When monoclinic Sr4TeSI2 [P2/m, No. 10] is calculated with r2SCAN+SOC, the electronic density of states near the Fermi level (within about 0.2 eV) is 0.460 states/eV per atom.

When TaW2Nb2 [I4/mmm] is calculated with PBEsol+SOC, the electronic density of states near the Fermi level (within about 0.2 eV) is 0.836 states/eV per atom.

We ran PBEsol on trigonal AlIr [P3m1, No. 156] and found that its electronic density of states near the Fermi level (within about 0.2 eV) is 0.624 states/eV per atom, its unscreened plasma energy averaged over polarisation directions is 5.325 eV, its ħω_p,ab is 5.915 eV, its Drude ħω_p (c-axis component) is 3.887 eV, its ρ0λ averaged over transport directions is 9.438 10⁻¹⁶ Ω m² and its product of resistivity and electron mean free path in the ab plane is 7.751 10⁻¹⁶ Ω m².

We ran r2SCAN+SOC on trigonal SnGeSi [P-3m1, No. 164] and found that its electronic density of states near the Fermi level (within about 0.2 eV) is 0.021 states/eV per atom.

We ran PBEsol on Ta4Pt [R-3m] and found that its electronic density of states near the Fermi level (within about 0.2 eV) is 0.991 states/eV per atom, its modulus of rigidity (Hill average) is 65.75 GPa, its polycrystalline Young's modulus (Hill) is 180.0 GPa, its elastic modulus C11 is 320.9 GPa, its elastic modulus C12 is 197.9 GPa and its elastic modulus C13 is 164.4 GPa.

When cubic Mo2TiHf [Fm-3m, No. 225] is calculated with LDA, the electronic density of states near the Fermi level (within about 0.2 eV) is 1.459 states/eV per atom and the Fermi velocity averaged over the Fermi surface is 4.582 10⁵ m/s.

We ran HSE06 on CuIr3 [Cmmm] (+2.4% uniaxial strain along [100], other dimensions held) and found that its electronic density of states near the Fermi level (within about 0.2 eV) is 1.027 states/eV per atom, its Fermi velocity averaged over the Fermi surface is 4.231 10⁵ m/s, its strain energy is 11.34 meV per atom and its uniaxial stress (tension positive) is 10.58 GPa.

We ran PBEsol on rhombohedral Co2MnLa [R-3m, No. 166] and found that its electronic density of states near the Fermi level (within about 0.2 eV) is 0.995 states/eV per atom, its Fermi velocity averaged over the Fermi surface is 2.233 10⁵ m/s, its spin polarization ratio near the Fermi energy is -40.74 %, its modulus of rigidity (Hill average) is 36.09 GPa, its polycrystalline Young's modulus (Hill) is 96.38 GPa and its elastic modulus C11 is 189.1 GPa.

We ran mBEEF on TaTiSi [I4/mmm] and found that its electronic density of states near the Fermi level (within about 0.2 eV) is 0.543 states/eV per atom.

We ran r2SCAN+rVV10 on tetragonal InNiLa2C [P4/mmm, No. 123] and found that its electronic density of states near the Fermi level (within about 0.2 eV) is 0.863 states/eV per atom.

We ran OFR2 on ThCr2Si2-type Rh2SrAs2 (+1.2% uniaxial strain along [001]) and found that its electronic density of states near the Fermi level (within about 0.2 eV) is 0.587 states/eV per atom, its strain energy is 0.181 meV per atom and its uniaxial stress (tension positive) is 0.680 GPa.

We ran r2SCAN+SOC on rhombohedral Hf2CS [R-3m, No. 166] and found that its electronic density of states near the Fermi level (within about 0.2 eV) is 0.287 states/eV per atom, its Fermi velocity averaged over the Fermi surface is 4.087 10⁵ m/s and its ΔE relative to P63/mmc is 88.01 meV per atom.

When cubic Ag5Mg [F-43m, No. 216] is calculated with PBEsol+SOC, the electronic density of states near the Fermi level (within about 0.2 eV) is 0.359 states/eV per atom.

When PtPdSi4 [P4/mmm] is calculated with AM05, the electronic density of states near the Fermi level (within about 0.2 eV) is 0.293 states/eV per atom.

When rhombohedral ZnPt3CaSr [R3m, No. 160] (at 10 GPa) is calculated with PBEsol, the electronic density of states near the Fermi level (within about 0.2 eV) is 0.262 states/eV per atom.

We ran PBEsol on rhombohedral InScTe2 [R-3m, No. 166] and found that its electronic density of states near the Fermi level (within about 0.2 eV) is 0.231 states/eV per atom, its Fermi velocity averaged over the Fermi surface is 3.151 10⁵ m/s, its modulus of rigidity (Hill average) is 24.67 GPa, its polycrystalline Young's modulus (Hill) is 60.80 GPa, its elastic modulus C11 is 67.57 GPa and its elastic modulus C12 is 18.04 GPa.